DFT results

At the optB88-vdW//r2SCAN+rVV10 level, the reaction RuCp2 → Ru(C5H5)* + C5H5* (RuCp2 = bis(cyclopentadienyl)ruthenium) on bare NiAl(110) slab (supercell area of 0.92 nm²) (remark: not checked against measurements; other bonds change too) shows a reaction energy (from the separated reactants to the adsorbed products, with the surface annealed) of -0.53 eV.

At the RPBE//rev-vdW-DF2 level, CH2CH(ads) → C2H2(ads) + H(ads) on Si-terminated RhSi(011) (MnP type, axes b < a < c) (remark: not checked against measurements) shows a reaction energy (each species adsorbed separately) of 0.26 eV.

At the optB88-vdW//r2SCAN+rVV10 level, the reaction O-H* + Hf(NMe2)4 → O-Hf(NMe2)3* + HNMe2 (Hf(NMe2)4 = tetrakis(dimethylamido)hafnium) at a full inhibitor layer of hexanethiol (bound by HexSH + OH* → C6H13S* + H2O; 4.2 per nm²) on a-HfO2 slab with 6.7 surface OH per nm² (supercell area of 1.19 nm²) (remark: not checked against measurements; one patch of a glass that a learned potential made) shows a reaction energy (from the separated reactants to the adsorbed products) of 1.78 eV and a reaction energy (from the separated reactants to the separated products) of 0.20 eV.

At the RPBE//rev-vdW-DF2 level, the reaction MoO2F* → MoO2* + F* on Mo(110) precovered with 10.7 O per nm² (1.12 nm² cell) (remark: this method puts whole depositions too far uphill; the layer rearranges into a higher form than its reference, and a lower one may exist; the layer has a lower arrangement that the search missed) shows a reaction energy (each species adsorbed separately) of 1.03 eV.

According to rev-vdW-DF2, the reaction Rh(hfac)(CO)2* + O* → Rh(CF3C(O)CC(CF3)O)(CO)2* + OH* on Rh(211) (hfac: hexafluoroacetylacetonate) (remark: this method puts whole depositions too far uphill) has a reaction energy (each species adsorbed separately) of -0.27 eV.

At the rev-vdW-DF2 level, the reaction Al(CH3CH(CH2)CH3)(Cp)* → Al(CH3CH(CH2)CH3)* + (Cp)* on Al-terminated RuAl(100) (remark: this method puts whole depositions too far uphill) shows a reaction energy (each species adsorbed separately) of 0.39 eV.

According to RPBE//rev-vdW-DF2, AlH(CH3)2(ads) → AlH(CH3)(ads) + CH3(ads) on Al3Sc(111) (Al/Sc termination, Al precoverage 16.4 nm⁻²) (A = 1.16 nm²) (remark: this method puts whole depositions too far uphill; the surface itself rearranges; the layer rearranges into a lower form than its reference; an adsorbed state may be short-lived) has a reaction energy (each species adsorbed separately) of 0.02 eV.

According to r2SCAN+rVV10//rev-vdW-DF2, the reaction H2* + Br* → HBr* + H* on Si-terminated Mo3Si(110) (remark: not checked against measurements) has a reaction energy (each species adsorbed separately) of 1.19 eV.

According to r2SCAN+rVV10//rev-vdW-DF2, SiClI3* → SiClI2* + I* on the Si-terminated TaSi2(10-12) surface (remark: not checked against measurements; the surface itself rearranges) has a reaction energy (each species adsorbed separately) of -1.68 eV.

At the rev-vdW-DF2 level, the reaction Ta((CH3)3CNH)(NH2)* → Ta((CH3)3CNH2)(NH)* on N-terminated ε-TaN(10-11) (remark: this method puts whole depositions too far uphill) shows a reaction energy (each species adsorbed separately) of 0.39 eV.

According to r2SCAN+rVV10, the reaction Hf(NMe2)4 → C8H23HfN4* + H* (by C-H scission; Hf(NMe2)4 = tetrakis(dimethylamido)hafnium) at a full inhibitor layer of butanethiol (bound by BuSH → C4H9S* + ½ H2; 5.7 per nm²), less one molecule per cell, on bare Ru(0001) slab (supercell area of 1.57 nm²) (remark: not checked against measurements; a product has no bond to the surface, and might desorb) has a reaction energy (from the separated reactants to the adsorbed products) of 0.46 eV.

At the r2SCAN+rVV10//rev-vdW-DF2 level, the reaction CH3CHC* → CH2CHC* + H* on Si-terminated tetragonal MoSi2(112) (remark: not checked against measurements; the surface itself rearranges) shows a reaction energy (each species adsorbed separately) of -0.64 eV.

According to r2SCAN+rVV10//rev-vdW-DF2, the elementary step HCl* + O* → OH* + Cl* on RhAl(110) with mixed Al/Rh termination (remark: not checked against measurements) has a reaction energy (each species adsorbed separately) of -1.33 eV.

According to HSE06-D3(BJ)//r2SCAN+rVV10, the reaction Br* + H* → HBr(g) (recombinative desorption) at the two atoms of one dimer (Ge-Br and Ge-H) on otherwise H-passivated Si(001)-2×1 surface (surface supercell of 2.36 nm²) (remark: not checked against measurements) has a reaction energy (to the separated products) of 2.42 eV, a reaction energy (to the adsorbed products, before desorption) of 1.96 eV and a desorption energy of the gaseous product of 0.46 eV.

According to optB88-vdW//r2SCAN+rVV10, the reaction HfCp2Me2 → Hf(C5H5)Me2* + C5H5* (HfCp2Me2 = bis(cyclopentadienyl)dimethylhafnium) on bare Cu(111) slab (supercell area of 0.88 nm²) (remark: not checked against measurements) has a reaction energy (from the separated reactants to the adsorbed products) of -0.53 eV.

According to RPBE//rev-vdW-DF2, the dissociation of adsorbed WO into adsorbed W and O on Si-terminated tetragonal WSi2(112) (remark: this method puts whole depositions too far uphill; the surface itself rearranges) has a reaction energy (each species adsorbed separately) of 1.21 eV.

According to optB88-vdW//rev-vdW-DF2, the reaction NiCp2* + H* → Ni(Cp)* + CpH* on Ni/Si-terminated NiSi(111) (remark: this method puts whole depositions too far uphill) has a reaction energy (each species adsorbed separately) of -2.20 eV.

At the optB88-vdW//rev-vdW-DF2 level, the reaction MoH(NH3)Cp2* → MoHCp2* + NH3* on Mo/N-terminated β-Mo2N(001) (remark: this method puts whole depositions too far uphill; the program warned about an electronic state) shows a reaction energy (each species adsorbed separately) of -0.67 eV.

According to r2SCAN+rVV10, the reaction B-O + HF → B-F + H-O of one molecule with one B-O bond in borosilicate glass with four B to 15 Si (modelled as Si30B8O72) (at one 1.36 Å bond picked as typical, with the attacked B bonded to 3 O, and the leaving O to 1 B and 1 Si at an angle of 145° to the bond) (remark: this method missed its lab check on reaction energies; the glass is a bond-switching model; the attacked bond doesn't fully break) has a reaction energy (from the free gas and the empty glass, negative if favourable) of -0.19 eV.

At the rev-vdW-DF2 level, the reaction CH2C* → CHC* + H* on Hf/N-terminated HfN(100) (remark: not checked against measurements; the program warned about an electronic state) shows a reaction energy (each species adsorbed separately) of -0.29 eV.

At the optB88-vdW//rev-vdW-DF2 level, the reaction Ir(EtCp)* → Ir(cyclo[C(CHCH3)CHCHCHCH])* + H* on Ir(111) (remark: this method puts whole depositions too far uphill) shows a reaction energy (each species adsorbed separately) of 0.23 eV.

According to r2SCAN+rVV10//rev-vdW-DF2, the reaction SiH3SiH2* → SiH3* + SiH2* on Si/Ti-terminated C54-TiSi2(131) (axes a < b < c) (remark: not checked against measurements; an adsorbate has partly split) has a reaction energy (each species adsorbed separately) of -0.90 eV.

At the r2SCAN+rVV10//rev-vdW-DF2 level, the reaction cyclo[C(CH2CH3)(SiI2)CHCHCHCH]* → (EtCp)* + SiI2* on Si-terminated CoSi2(111) (remark: not checked against measurements) shows a reaction energy (each species adsorbed separately) of -0.47 eV.

At the optB88-vdW//r2SCAN+rVV10 level, the reaction Ru(C6H6)(chd) → Ru(C6H6)* + chd (with further changes of bonds; Ru(C6H6)(chd) = (benzene)(1,3-cyclohexadiene)ruthenium) on amorphous Al2O3 with 7.2 OH per nm² (1.11 nm² cell) (remark: not checked against measurements; one patch of a glass that a learned potential made; other bonds change too; the slab has a lower form) shows a reaction energy (from the separated reactants to the adsorbed products) of -0.69 eV, a reaction energy (from the separated reactants to the separated products) of -0.03 eV and a desorption energy of the gaseous product of 0.65 eV.